Calculated properties

Compound & Symmetry & Case & Functional & Remark & Result & observed \\
\hline
ordered SnS₀.₅Se₁.₅ & Pc, #7 & - & r²SCAN+D3(BJ) & - & theoretical largest gap near E_F 1.031 eV; theoretical energy gap between occupied and unoccupied states 1.031 eV & - \\
ordered Ga₀.₅Al₀.₅N (11-20) surface & R3m, #160 & slab thickness = 4.7 Å & PBE0@PBE & - & theoretical lowest direct bandgap 3.389 eV & - \\
Ag₃AsO₄ & P-43n, #218 & Sn_As, on 1 of 4 sublattice sites & PBE & - & substitution energy E_sub 0.98 eV & - \\
Sr₂TiRuO₆ & P4/mmm, #123 & H_O (next to 2 Ru), on 1 of 24 sublattice sites & TPSS & doubtful: it includes the strain energy of another functional's geometry & substitution energy E_sub 3.06 eV & - \\
ordered W₀.₅Mo₀.₅SSe & P3m1, #156 & Bi_S (next to 3 W), +1.5% biaxial strain in the (0001) plane, 1/8 doping & WC & doubtful: the moment doesn't fit the electron count, so bands are partly filled on this k-mesh & net spin magnetization integrated over the cell 0.531 μB; maximum local spin moment 0.141 μB & - \\
Y2Sc6AlGaN10 & P1 & - & SevenNet-l3i5 (machine-learned potential) & - & E_f -1.56 eV/atom & - \\
TiGeO₄ & Cmmm, #65 & - & PBE+U & - & mean high-frequency relative permittivity 5.671; n_avg (long-wavelength limit, mean over directions) 2.381 & - \\
NiAs₂ & C2/c, #15 & - & PBEsol & - & length of lattice vector a 6.597 Å; unit cell dimension b 5.924 Å; unit-cell parameter c 5.935 Å; density ρ 6.767 g cm⁻³; average nearest-neighbor distance 2.284 Å; conventional unit-cell parameter β 118.1 degrees & NiAs2 (rammelsbergite, Pnnm): density = 7.1 g/cm³ \\